Simulation summary

Crystal, Case, Functional, Remark, ⁶⁹Ga quadrupole coupling constant [MHz], Electric field gradient asymmetry parameter
α-gallium mononitride, "Ni_i, charge +2, spin 1, about C3v symmetry, nucleus: Ga with 4 N at 1.91 to 2.01 Å and 1 Ni at 2.63 Å, 2.63 Å from the atom with the most spin, mean of 3 alike", HSE06, "the sign means little, as η is near 1", 23.5, 0.93